* RuNiCu2 (R3m, No. 160), (11-20) surface plane, film thickness 3.9 Å: PBEsol density of states within about 0.2 eV of the Fermi level 1.134 states/eV per atom, spin polarisation near the Fermi level -25.62 %, largest spin moment on one atom 0.444 μB
* MgNi5, (010) film, film thickness ~11 Å: LDA density of states within about 0.2 eV of the Fermi level 1.505 states/eV per atom, spin polarisation near the Fermi level -62.61 %, largest spin moment on one atom 0.478 μB
* La2Pd2Sn (P4/mbm, No. 127): PBEsol density of states within about 0.2 eV of the Fermi level 0.682 states/eV per atom, shear modulus (Hill average) 32.20 GPa, Young's modulus (Hill average) 85.73 GPa, elastic constant C11 118.5 GPa, elastic constant C12 61.51 GPa, elastic constant C13 70.72 GPa
* CrN (I4/m): r2SCAN density of states within about 0.2 eV of the Fermi level 0.781 states/eV per atom
* CoCr2Te4 (C2/m, No. 12): r2SCAN+rVV10 density of states within about 0.2 eV of the Fermi level 0.318 states/eV per atom, spin polarisation near the Fermi level 23.44 %, largest spin moment on one atom 3.336 μB
* La6AlSb2 (P-62m, No. 189), (10-10) surface plane, film thickness 22.0 Å: rMS-RPBEl density of states within about 0.2 eV of the Fermi level 1.372 states/eV per atom
* W5As4, (110) film, thickness ≈ 14 Å, Sb substituted for the outermost As: PBEsol density of states within about 0.2 eV of the Fermi level 0.570 states/eV per atom
* Sc3RuRh2Ga3 (P-62m, No. 189): r2SCAN density of states within about 0.2 eV of the Fermi level 0.714 states/eV per atom